DFT results

When SnGe6Si [I-4, no. 82] is calculated with HSE06, the calculated bandgap is 0.70 eV.
When the (10-12) surface of Ti3C [P-6m2] is calculated with PBEsol, the surface energy γ is 2.46 J/m².
We ran r2SCAN on CsInC4 [P6/mmm, no. 191] and found that its shear elastic modulus is 37 GPa and its Young's modulus is 91 GPa.
We ran r2SCAN on SrLaPt2 [Amm2, no. 38] and found that its cell volume per atom is 25.7 Å³ per atom.